ordered Hf0.5Ti0.5Mo0.5W0.5O4 (space group Pmmm, orthorhombic) by AM05+U → density of states within about 0.4 eV of the Fermi level 0.305 states/eV per atom, spin polarisation near the Fermi level 40.50 %, largest spin moment on one atom 2.157 μB
Ta2W3Ge2Si8 (space group Fmm2, orthorhombic), gallium substituting for germanium, 16.7% Ga by r²SCAN+rVV10 → density of states within about 0.4 eV of the Fermi level 0.239 states/eV per atom
PtSeTe (space group P3m1, trigonal), bromine substituting for selenium, 1 in 9 by rev-vdW-DF2 → density of states within about 0.4 eV of the Fermi level 0.354 states/eV per atom
MoReS4 (space group C2/m, monoclinic) by PBE+D3(BJ) → density of states within about 0.4 eV of the Fermi level 0.412 states/eV per atom